Calculated properties

Task: estimate the DFT-r2SCAN result for PrMgSn (Pnma).
Answer: bulk modulus B 57 GPa

Q: What does DFT-r2SCAN give for zirconium ruthenium telluride (Zr6RuTe2) (#189)?
A: The bulk modulus B is 121 GPa.